formula  symmetry  case  lab value  method  remark  effective mass of electrons [mₑ]
cubic rubidium sulfide  -  -  -  PBEsol  -  0.33
layered LCO  -  under 5 GPa pressure  -  PBEsol  -  1.56
beryllium zinc sulfide (BeZnS2)  P-4m2  ε = +1% along [100], all other strain components zero  -  PBE  doubtful  0.38
zinc-blende ZnS  F-43m  under 6 GPa pressure  ZnS (cubic, F-43m) at ambient pressure: electron mass = 0.34 m_e  GLLB-SC  -  0.21
O3-NaScO2  R-3m  +2% (0001) biaxial strain, out-of-plane dimension fixed  -  PW91  -  1.31
NaCl-type cesium fluoride  -  under biaxial strain of -1% in the (001) plane  -  GLLB-SC  -  0.44
Ba2PCl  R-3m  -  -  r2SCAN  -  0.49
potassium sodium copper oxide (KNa2CuO2)  I4mm  under 8 GPa pressure  -  PBEsol  doubtful  0.93
zinc-blende silicon carbide  -  ε = +2% along [110], all other strain components zero  unstrained SiC (zincblende, F-43m): electron mass = 0.31 m_e  PBEsol  doubtful: the result may have an error that comes from the set-up or the analysis  0.30
c-boron nitride  -  -  -  PW91  -  0.39
CaMg2Bi2  P-3m1  -  -  PBEsol+D3(BJ)  -  0.28
magnesium zinc oxide (MgZnO2)  P-4m2  under biaxial strain of -2% in the (100) plane  -  PBE+rVV10L  -  0.26
RbInTe2  I4/mcm  -  -  WC  -  0.28
zinc silicon nitride  P3m1  under biaxial strain of +1% in the (0001) plane  -  PBE+D3(BJ)  -  0.27
rock-salt SrO  Fm-3m  -0.5% biaxial strain in the (111) plane  unstrained SrO (Fm-3m): electron mass = 0.77 m_e (polaron, Hall mobility)  PBEsol+D3  -  0.48
wurtzite ZnO  P63mc  +1.5% biaxial strain in the (0001) plane  unstrained ZnO (P63mc): electron mass = 0.28 m_e (density-of-states)  LDA  -  0.17